compound	space group	case	method	result
Be<sub>10</sub>O<sub>7</sub>N<sub>2</sub>	P3m1, #156	-	r2SCAN	bulk modulus 222 GPa
Pb<sub>7</sub>GeTe<sub>8</sub>	Fm-3m, #225	-	r2SCAN	electronic permittivity 26.34
Ti<sub>4</sub>CsGe<sub>4</sub>Te<sub>4</sub>	Cmmm, #65	spin-orbit: if heavy	the Boltzmann equation for a metal (r²SCAN, scaled by Ziman's formula, with PBEsol's spin-orbit correction)	phonon-limited resistivity at 77 K by Ziman's formula in r2SCAN, with any correction for spin-orbit coupling 3.64 μΩ cm
(NO)(CO2)(BF4)	Cm	-	r²SCAN+rVV10	calculated band gap 2.95 eV